Q: What does GGA-PBEsol give for the step edge parallel to [011] between (100) terraces of cubic TiN [No. 225] (single-height step on vicinal (9 $\bar{1}$ 1) with 13.4 Å wide terraces, no reconstruction, PBEsol lowest-energy edge at midpoint chemical potentials, minimum coordination number 3 at N, 0.5 extra N atoms per repeat unit with respect to the bulk and terraces) (remark: such dipoles came out smaller than the few measured ones)?
A: The electric dipole moment of one repeat length of step (positive for work function change ΔΦ < 0) is -0.608 D.

Q: What does GGA-PBEsol give for the step along [010] on the Al-terminated (100) surface of cubic RuAl [No. 221] (single-height step on vicinal (301) with 8.9 Å wide terraces, no reconstruction, PBEsol lowest-energy edge at midpoint chemical potentials, minimum coordination number 6 at Al, 0.5 extra Al atoms per repeat unit with respect to the bulk and terraces) (remark: such dipoles came out smaller than the few measured ones)?
A: The electric dipole moment of one repeat length of step (positive for work function change ΔΦ < 0) is -0.433 D.